Simulation summary

With r2SCAN, we obtain for an O atom (bonded to 4 In; 3.13 Å from the defect) at an O vacancy (charge +2; the missing O was bonded to 2 In, 1 Ga and 1 Zn; nearest metals Zn at 2.3 Å, In at 2.5 Å, In at 2.7 Å, Ga at 2.9 Å and In at 3.1 Å) in amorphous In-Ga-Zn oxide (In:Ga:Zn = 3:1:1) (remark: such values missed their lab check; a learned potential made the glass) a ¹⁷O NMR quadrupolar coupling parameter C_Q of 2.04 MHz and an EFG tensor asymmetry of 0.45. With one-shot HSE06 on r2SCAN+rVV10 orbitals and geometries, we obtain for a freestanding (001)-oriented ZrO2 thin film 6 cation layers thick, cut from the ferroelectric orthorhombic Pca2_1 phase (polarization along c, 1×2 surface cell, positive and negative polar surfaces bearing 2 OH⁻ and 2 H⁺ respectively, Dy-doped (2 on Zr sites, with 1 O vacancy, per 53 Å² cell), dopants in the surface cation layer on the negative side) (remark: not checked against measurements; sensitive to the arrangement of H; the k-mesh can miss a band edge; 4f levels left out) an ionisation potential at the positive polar surface of 7.42 eV, an E_vac − E_VBM at the negative polar surface of 6.68 eV, a χ (P⁺ surface) of 2.37 eV, an electron affinity E_vac − E_C on the side with negative bound polarization charge of 1.63 eV and a calculated band-gap energy (counting any surface states) of 5.05 eV. With r2SCAN ΔSCF on r2SCAN+rVV10 geometries, we obtain for a C atom (in a molecule with no bond to the surface; bonded to 3 H and N; one of 2 alike) of intact adsorbed 1,3-dimethylimidazol-2-ylidene on α-cristobalite SiO2(101) surface with 2.4 OSi(CH3)3 and 2.4 OH groups per nm² (coverage = 0.61/nm2) (remark: not checked against measurements; one of several forms of this termination) a core-level C 1s binding-energy shift (relative to C bonded to 3 H and N in gaseous IMe) of -0.56 eV, an initial-state part of the C 1s shift (relative to C bonded to 3 H and N in gaseous IMe) of 0.40 eV and a final-state (screening) part of the C 1s shift (relative to C bonded to 3 H and N in gaseous IMe) of -0.96 eV. With LDA on r2SCAN+rVV10 geometries, we obtain for a shorted capacitor of polar (Pca21) Hf0.5Zr0.5O2 (111) between Pt(111) electrodes (6 cation planes thick, ordered alloy, fcc Pt strained to fit the film, abrupt single-domain model, polarization counted from cubic fluorite, with W in place of all the outermost cations and 1 O added for each outermost cation at its top interface, polarized away from the top interface) (remark: the same calculation in HSE06 missed its lab check; an electrode reconstructed; sensitive to spin; the film became distorted at an interface) a Schottky barrier for electrons Φ_Bn (P away from the contact) of 1.92 eV, an electron Schottky barrier height with polarization pointing toward the interface of 2.01 eV, a Schottky barrier for holes Φ_Bp (P away from the contact) of 2.03 eV and a hole barrier Φ_h at the interface with positive bound polarization charge of 1.95 eV. With PBE0-D3(BJ)/SMD//B3LYP-D4, we obtain for HF2⁻-mediated Si–O bond scission in the SiO2 model cluster SiF3-OSi(OH)F2 in water (3 additional explicit water molecules, 1 M etchant, associative mechanism) (remark: this method missed its lab check; the change with temperature is unreliable) a per-bond log10 TST rate (rate in s⁻¹) for 1 M etchant at T = 80 °C of 8.2. With r2SCAN, we obtain for an O atom (bonded to 1 In and 2 Ga; 2.85 Å from the defect) at interstitial H (charge +1; as a hydroxyl; nearest metals Ga at 2.5 Å, Ga at 2.6 Å, Ga at 2.8 Å, Ga at 2.9 Å and In at 3.1 Å) in amorphous In-Ga oxide (In:Ga = 1:2) (remark: not checked against measurements; a learned potential made the glass; includes a lasting rearrangement of the glass; without the cell's charged background, about 0.2 eV higher per unit of positive charge; with the core hole its sign may differ) an initial-state ΔBE(O 1s) vs. the O mean in the defect-free film of -0.58 eV and a ΔE_B(O 1s, initial state) with respect to the same site in the defect-free cell of 0.28 eV. With PBEsol on HSE06 geometries, we obtain for a nearest-neighbor F(O)–Sc(Mg) pair in periclase (MgO) (charge 0, spin 1, about Cs symmetry, nucleus: Mg with 5 O at 2.03 to 2.14 Å, 2.93 Å from the atom with the most spin, mean of 2 alike) (remark: the ground state is unsure; not a gapped ground state in this method; the isotropic part lacks core polarization) an A_iso(²⁵Mg) of -28.0 MHz and an anisotropic ²⁵Mg hyperfine coupling constant b (A∥ = a + 2b) of -1.16 MHz. Calculations on a nearest-neighbor C(Si)–P(Si) pair in 4H-CSi (P6_3mc) (4H polytype, charge 0, spin 1/2, on the quasi-cubic site of Si and the quasi-cubic site of Si, about C1 symmetry, nucleus: Si with 4 C at 1.88 to 1.90 Å, 2.68 Å from the atom with the most spin) with PBEsol on HSE06 geometries (remark: this charge is never the stable one; the isotropic part lacks core polarization) yield an A_iso(²⁹Si) of -31.0 MHz and a ²⁹Si dipolar hyperfine coupling T (A∥ = a_iso + 2T) of -2.07 MHz. Calculations on surface step Mo(N(CH3)2)4(NH2)* → Mo(N(CH3)2)4* + NH2*, β-Mo2N(001), Mo/N termination with rev-vdW-DF2 (remark: this method puts whole depositions too far uphill) yield an energy of reaction with all species adsorbed separately of 0.13 eV. Calculations on the gas-phase ligand exchange Ti(CH3)2Cp2 + AlH3 → TiH(CH3)2Cp + AlH2Cp with ωB97M-V//ωB97X-D3(BJ) yield an Eckart tunneling coefficient of the highest-lying transition state at 100 °C of 1, an Eckart tunneling coefficient of the highest-lying transition state at 200 °C of 1, an Eckart tunneling coefficient of the highest-lying transition state at 300 °C of 1 and an Eckart tunneling coefficient of the highest-lying transition state at 400 °C of 1. With LDA, we obtain for Pca2₁ Hf0.5Zr0.5O2 with 12.5% Ce on the cation sites (uniform switching through the tetragonal structure, (001) film, ε_biax = -2%, one quasirandom Hf14Zr14Ce4O64 cell) (remark: not checked against measurements) a polarisation switching barrier of 42.2 meV per formula unit, an energy of the polarization-reversed state with respect to the starting state, for a fixed dopant arrangement of 5.4 meV per formula unit and a half of the polarisation reversal 2P_s along the c-axis of 53.8 μC/cm². Calculations on gaseous BMe3(thf) (name: trimethyl(tetrahydrofuran)boron) with binary-encounter-Bethe (BEB) theory on G0W0 levels//ωB97X-D3(BJ) (remark: not checked against measurements) yield an electron kinetic energy at the ionisation cross-section peak (E_peak) of 74 eV. With TASK on r2SCAN geometries, we obtain for P63mc GaN containing 1.2×10²¹ cm⁻³ of Bi_N substitutional defects (2.78% of N sites) (neutral dopants on a regular lattice, r2SCAN cell of the dopant-free crystal, SOC off) (remark: not checked against measurements) an electron–dopant scattering potential (rms matrix element × cell volume) for states 0.61 Å⁻¹ apart and 1.21 eV from the band edge of 85 eV Å³. Calculations on the point defect C(O) in α-Al2O3 (total magnetic moment 0 μB for q = +6 and 1 μB for q = +5, metastable configuration at q = +6) with DD-r2SCAN (remark: it has rearranged away from the named sites; one charge is never the lowest (negative U); the same atoms are lower as another defect; an unsure charge correction) yield a (5+/6+) thermodynamic transition level above the valence band edge of 2.00 eV and a (5+/6+) thermodynamic transition level below the conduction band edge of 8.15 eV. With r2SCAN, we obtain for an H atom (of a hydroxyl; nearest O at 1.019 and 1.53 Å; its O has Ga at 1.98 Å (which has 5 O), Zn at 1.98 Å (4 O), Zn at 2.00 Å (4 O)) at interstitial H (charge +1; as a hydroxyl; nearest metals Zn at 2.3 Å, Ga at 2.3 Å, Zn at 2.4 Å, Ga at 2.6 Å and Ga at 2.6 Å) in amorphous Ga-Zn oxide (Ga:Zn = 1:1) (remark: such values missed their lab check, which had only other elements; a learned potential made the glass) a nuclear quadrupole coupling constant C_Q of ²H of 0.149 MHz and an EFG tensor asymmetry of 0.04. With r2SCAN+rVV10, we obtain for SrTiO3 crystallized in a perovskite lattice ((111) film at +2% biaxial strain, space group Cc, pseudocubic axes a ≤ b ≤ c) (remark: this method missed its lab check; functionals give different space groups; the cell is polar, so this may be a frozen ferroelectric's response; r2SCAN+rVV10 missed a lab check of how strain shifts anatase's soft mode; omits the quantum motion that keeps real SrTiO3 non-polar) a soft-mode fraction of the ionic dielectric constant along a of 0.14, a soft-mode fraction of the ionic dielectric constant along b of 0.31 and a soft-mode fraction of the ionic dielectric constant along c of 0.31. With r2SCAN ΔSCF on r2SCAN+rVV10 geometries, we obtain for a surface F atom (bonded to Hf; accepting an H bond from O; 0.7 Å below the adsorbate-free surface's top heavy atom; one of 2 alike) beside intact adsorbed HCOOH on a-HfO2 with F coverage of 6.7 nm⁻² (coverage = 0.84/nm2) (remark: its lab check passed, but had no case like this; one small patch, and a learned potential made the glass; the surface is metastable, as it has a lower form; at best metastable, as a reacted form is lower; a bond of the surface opens) a F 1s BE (vs. E_vac of the adsorbate-free surface, one-point calibration to experiment) of 690.41 eV. Calculations on a self-supporting film (orientation (111), thickness 0.42 nm) of OsSi (Pm-3m) (5 atomic planes, top and bottom surfaces terminated by silicon) with r2SCAN yield a density of states at the Fermi level of 0.814 states/(eV atom). Calculations on the point defect Nb(Ge) in Ge-I (charge-neutral, 1 unpaired spin, Nb relaxed off-center to an interstitial-like position next to a vacancy) with r2SCAN (remark: rough, as its electronic state depends on the k-points) yield an on-site force constant of Nb along the softest direction of 10.9 eV/Å², a middle eigenvalue of the on-site force-constant matrix of Nb of 11.5 eV/Å² and a maximum principal value of the onsite force-constant tensor Φ_ii of the niobium atom of 15.7 eV/Å². With DD-PBE0 on HSE06 geometries, we obtain for a nearest-neighbor O(i)–O(i) pair in bixbyite O3Y2 (charge +1, spin 1/2, about C1 symmetry, nucleus: O with 4 Y at 2.22 to 2.35 Å, 2.95 Å from the atom with the most spin) an isotropic part of the ¹⁷O hyperfine tensor of -2.25 MHz, a ¹⁷O anisotropic HFCC A_aniso (A∥ = A_iso + 2A_aniso) of -2.72 MHz, a quadrupolar coupling constant χ of oxygen-17 of 0.79 MHz and a spin density integrated over the atom's Voronoi cell of 0.014 electrons. With RPBE//rev-vdW-DF2, we obtain for the elementary step Co(CO)3(NO)* → Co(CO)3* + NO* over the Si termination of CoSi2(111) in the presence of preadsorbed hydrogen (8.1 atoms/nm²) (cell cross-section 1.12 nm^2) (remark: counts from the reactant's rearranged layer; the top may be too high, as its layer is in a higher form than the reactant's; the clean surface's value is doubtful; DFT didn't follow the whole path; it binds differently on the clean surface) a TS energy shift, covered minus clean surface, gas-referenced of 0.42 eV. Calculations on the reaction Mo(N(CH3)2)4(g) + 12 HCOOH(g) → Mo(s) + 7 CO2(g) + 10 CO(g) + 12 H2(g) + 3 CH4(g) + 4 NH3(g) with ωB97M-V with measured sublimation enthalpies (remark: this method missed its lab check) yield a ΔH_r at 298 K of 2.31 eV. Calculations on the recoil ejection of W from the surface of bare WC(0001), ending in W (individual trajectory of tungsten recoiling perpendicularly outward from the very top of the slab, initial kinetic energy 13.21 eV, 3 W–C bonds to the surface, 0 K, 0.88 nm² cell) with r2SCAN molecular dynamics yield a net upward shift of the tungsten atom 15.29 fs into the trajectory of 0.55 Å, a net upward shift of the tungsten atom 30.88 fs into the trajectory of 1.02 Å, a net upward shift of the tungsten atom 49.08 fs into the trajectory of 1.50 Å, a net upward shift of the tungsten atom 72.47 fs into the trajectory of 2.04 Å, a net upward shift of the tungsten atom 98.46 fs into the trajectory of 2.55 Å and a net upward shift of the tungsten atom 129.66 fs into the trajectory of 3.02 Å. With r2SCAN-D4//ωB97X-D3(BJ), we obtain for the gas-phase ligand exchange Rh(CH2CHCH2)(CO)2 + GeH4 → RhH(CO)2 + GeH3CH2CHCH2 (remark: not checked against measurements) an enthalpy of the singlet transition state for step 2 of 2 relative to the separated reactants at 298 K of 55.3 kJ/mol.